Crystal & Case & Functional & Remark & 0 K bond dissociation energy [eV] \\
\hline
SiBr$_2$ + O channel of gas-phase SiOBr$_2$ dissociation & - & PBE0-D3(BJ)//ωB97X-D3(BJ) & not checked against measurements & 5.31 \\
gas-phase dissociation Si(O)MeCl → Si(O)Me + Cl & - & r2SCAN-D4//ωB97X-D3(BJ) & not checked against measurements & 4.50 \\
gas-phase dissociation EtOH → CH2OH + CH3 & parent molecule: ethanol & r2SCAN-D4//ωB97X-D3(BJ) & not checked against measurements & 3.32 \\
the gas-phase dissociation MoO2 → MoO + O & - & B2GP-PLYP-D3(BJ)//ωB97X-D3(BJ) & not checked against measurements & 6.65 \\
SnF$_2$Cl + Cl channel of gas-phase SnF$_2$Cl$_2$ dissociation & - & CCSD(T)//ωB97X-D3(BJ) & not checked against measurements & 3.62 \\
the gas-phase dissociation CoF2(OH) → CoF(OH) + F & - & B2GP-PLYP-D3(BJ)//ωB97X-D3(BJ) & not checked against measurements; an electronic state is unsure & 3.00 \\
gas-phase dissociation OPh → Ph + O & parent molecule: phenoxyl radical & r2SCAN-D4//ωB97X-D3(BJ) & not checked against measurements & 5.47 \\
gas-phase dissociation Ni(dmap) → Ni + dmap & dmap: 1-dimethylamino-2-propoxo & r2SCAN-D4//ωB97X-D3(BJ) & not checked against measurements; the double hybrid and the other functionals disagree; an electronic state is unsure & 3.55 \\
gas-phase dissociation InMe(nPr) → InMe + nPr & - & B2GP-PLYP-D3(BJ)//ωB97X-D3(BJ) & not checked against measurements & 0.86 \\
the gas-phase dissociation TaFCl3 → TaFCl2 + Cl & - & B2GP-PLYP-D3(BJ)//ωB97X-D3(BJ) & not checked against measurements; a ground state's spin is unsure & 4.31 \\
SnFI$_2$ + I channel of gas-phase SnFI$_3$ dissociation & - & PBE0-D3(BJ)//ωB97X-D3(BJ) & not checked against measurements & 2.31 \\
gas-phase dissociation MoO2(NEtMe) → MoO2 + NEtMe & - & PBE0-D3(BJ)//ωB97X-D3(BJ) & not checked against measurements & 3.80 \\